DFT results

first transition state in the aqueous cleavage of the Si-F bond of Si(OH)2F-F by water (helped by HF), 3 further explicit waters, etchant at 1 mol/L, associative path; at this point: Si-O forms and H transfer; B3LYP-D4/C-PCM; Si-F distance (bond to the leaving group): 1.619 Å; magnitude of the imaginary frequency: 55 cm-1; Si-O distance (forming bond): 2.520 Å; angle between the forming bond and the bond to the leaving group: 174 degrees
transition state for gas-phase ligand exchange between SiF4 and Al(CH3)2Cl to give SiClF3 and Al(CH3)2F, singlet path, step 1 of 2; ωB97X-D3(BJ); Si-F distance (bond that the reaction breaks): 1.76 Å; Si-F Mayer bond order (bond that the reaction breaks): 0.71; Al-Cl distance (bond that the reaction breaks): 2.29 Å; Al-Cl Mayer bond order (bond that the reaction breaks): 0.63; Si-Cl distance (bond that the reaction forms): 2.31 Å; Si-Cl Mayer bond order (bond that the reaction forms): 0.70
gas-phase reaction SiCl3(CH2CH2CH3) + SiF(OSiH3)3 → SiFCl2(CH2CH2CH3) + SiCl(OSiH3)3, second reactant: a molecular model of a fluoride; surface modeled: silica; ωB97X-D3(BJ); Si-F distance (new bond in the first product): 1.59 Å; Si-F Mayer bond order (new bond in the first product): 1.15; Hirshfeld charge on the Si in the first product: 0.43 e; Si-Cl distance (new bond in the second product): 2.06 Å; Si-Cl Mayer bond order (new bond in the second product): 1.12; Hirshfeld charge on the Si at the reaction site in the second product: 0.57 e
gaseous SiF2(NMe2)⁺, singlet, cation of: (dimethylamido)difluorosilicon; ωB97X-D3(BJ); Si-F distance (center to ligand): 1.542 Å; Si-N distance: 1.615 Å; F-Si-F angle: 115 degrees; F-Si-N angle: 122 degrees
gaseous SiF2(OiPr)⁺, singlet, cation of: difluoro(isopropoxo)silicon; ωB97X-D3(BJ); Si-F distance (center to ligand): 1.539 Å; Si-O distance: 1.533 Å; F-Si-F angle: 114 degrees; smallest F-Si-O angle: 120 degrees; largest F-Si-O angle: 126 degrees
gaseous SiF3(NHMe); PBE0-D3(BJ); Si-F distance (centre to ligand): 1.577 Å; Si-N distance (centre to ligand): 1.669 Å; intrinsic atomic orbital charge on the central Si: 2.00 e; Bader charge on the central Si: 3.29 e
the product complex of the gas-phase silylation InF3 + Si2H6 → In(SiH3)F2 + SiH3F, singlet; ωB97X-D3(BJ); Si-F distance (bond that the reaction forms): 1.66 Å; Si-F Mayer bond order (bond that the reaction forms): 0.85
transition state of the gas-phase reaction MoOF4 + SiF(OSiH3)3 → Mo(OSi(OSiH3)3)F5, singlet path; second reactant: a molecular model of a fluoride; surface modeled: silica; ωB97X-V; Si-F distance (breaking bond): 1.90 Å; Si-F Mayer bond order (breaking bond): 0.51; Mo-F distance (forming bond): 2.09 Å; Mo-F Mayer bond order (forming bond): 0.38; Si-O distance (forming bond): 1.92 Å; Si-O Mayer bond order (forming bond): 0.56
transition state in the aqueous cleavage of the Si-F bond of SiH(SiH3)2-F (a cluster model of silicon after a halogen's etch) by water (helped by HF), 3 further explicit waters, etchant at 1 mol/L, direct path with no adduct; at this point: Si-O forms, Si-F breaks and 5 H transfers; B3LYP-D4/C-PCM; Si-F distance (bond to the leaving group): 1.955 Å; magnitude of the imaginary frequency: 72 cm-1; Si-O distance (forming bond): 1.859 Å; angle between the forming bond and the bond to the leaving group: 178 degrees
gaseous SiFBr, name: bromofluorosilylene; ωB97X-D3(BJ); Si-F distance: 1.606 Å; Si-Br distance: 2.242 Å; Br-Si-F angle: 100 degrees
gaseous SiH3F; PBE0-D3(BJ); Si-F distance: 1.60 Å; Si-H distance: 1.48 Å
gaseous SiF(NMe2)3; PBE0-D3(BJ); Si-F distance (centre to ligand): 1.608 Å; Si-N distance (centre to ligand): 1.701 Å; intrinsic atomic orbital charge on the central Si: 1.64 e; Bader charge on the central Si: 3.20 e
the product complex of the gas-phase ligand exchange SiF4 + AlH3 → SiHF3 + AlH2F, singlet; ωB97X-D3(BJ); Si-F distance (bond that the reaction breaks): 2.57 Å; Si-F Mayer bond order (bond that the reaction breaks): 0.11; Al-H distance (bond that the reaction breaks): 3.52 Å; Al-H Mayer bond order (bond that the reaction breaks): 0.00; Si-H distance (bond that the reaction forms): 1.45 Å; Si-H Mayer bond order (bond that the reaction forms): 0.98
second transition state in the aqueous cleavage of the Si-F bond of SiH(SiH3)2-F (a cluster model of silicon after a halogen's etch) by water, 3 further explicit waters, in pure water, associative path; at this point: Si-F breaks and 2 H transfers; B3LYP-D4/C-PCM; Si-F distance (bond to the leaving group): 2.062 Å; magnitude of the imaginary frequency: 416 cm-1
TS for the gas-phase reaction of HF with SiCl(OSiH3)3 to give HCl and SiF(OSiH3)3, singlet path; second reactant: a molecular model of a chloride; surface modeled: silica; ωB97X-D3(BJ); Si-F distance (forming bond): 1.94 Å; Si-F Mayer bond order (forming bond): 0.55
first transition state in the aqueous cleavage of the Si-F bond of Si(OSiH3)3-F (a cluster model of fluorinated SiO2) by acid hydrolysis with H3O⁺, 3 further explicit waters, etchant at 1 mol/L, associative path; at this point: Si-O forms; B3LYP-D4/C-PCM; Si-F distance (bond to the leaving group): 1.655 Å; magnitude of the imaginary frequency: 111 cm-1; Si-O distance (forming bond): 2.341 Å; angle between the forming bond and the bond to the leaving group: 179 degrees
SiF4 + HI → SiF3I + HF TS (protolysis, gas phase), singlet path; ωB97X-D3(BJ); Si-F distance (breaking bond): 1.82 Å; Si-F Mayer bond order (breaking bond): 0.67; H-I distance (breaking bond): 1.92 Å; H-I Mayer bond order (breaking bond): 0.47; Si-I distance (forming bond): 2.71 Å; Si-I Mayer bond order (forming bond): 0.73
gaseous SiF3(OMe), name: trifluoro(methoxy)silane; ωB97X-D3(BJ); Si-F distance (center to ligand): 1.580 Å; Si-O distance: 1.600 Å; smallest F-Si-F angle: 107 degrees; largest F-Si-F angle: 109 degrees; smallest F-Si-O angle: 109 degrees; largest F-Si-O angle: 112 degrees
product complex of the gas-phase reaction MoOF4 + Si(OH)3(Si(OH)3) → MoO(Si(OH)3)F3 + SiF(OH)3, singlet; second reactant: a molecular model of an oxygen vacancy, which is an Si-Si bond; surface modeled: silica; ωB97X-D3(BJ); Si-F distance (bond that the reaction forms): 1.59 Å; Si-F Mayer bond order (bond that the reaction forms): 1.13
gaseous SiFClI2⁺, doublet, cation of: chlorofluorodiiodosilane; ωB97X-D3(BJ); Si-F distance: 1.561 Å; Si-Cl distance: 1.969 Å; Si-I distance (center to ligand): 2.418 Å; Cl-Si-F angle: 114 degrees; Cl-Si-I angle: 116 degrees; F-Si-I angle: 112 degrees
transition state for gas-phase ligand exchange between AlF3 and SiCl4 to give AlClF2 and SiCl3F, singlet path; ωB97X-D3(BJ); Si-F distance (forming bond): 1.82 Å; Si-F Mayer bond order (forming bond): 0.63
product complex for the gas-phase silylation reaction GaF3 + Si2H6 → Ga(SiH3)F2 + SiH3F, singlet; ωB97X-D3(BJ); Si-F distance (bond that the reaction forms): 1.66 Å; Si-F Mayer bond order (bond that the reaction forms): 0.85
gaseous SiF4(PH3); PBE0-D3(BJ); Si-F distance (centre to ligand): 1.562 Å; Si-P distance (centre to ligand): 3.681 Å; intrinsic atomic orbital charge on the central Si: 2.15 e; Bader charge on the central Si: 3.35 e
gaseous SiF3Br; PBE0-D3(BJ); Si-F distance (centre to ligand): 1.567 Å; Si-Br distance (centre to ligand): 2.159 Å; intrinsic atomic orbital charge on the central Si: 1.85 e; Bader charge on the central Si: 3.21 e